Task: estimate the LDA result for Y5CS5(1 0 0) surface in C2/m (thickness t = 11.5 Å).
Answer: N(E) within ~0.2 eV of EF 0.218 states/eV per atom

Task: estimate the PBEsol result for Cd5STe4(1 0 0) surface in Imm2 (thickness t = 9.0 Å).
Answer: E_surf 0.3 J m⁻²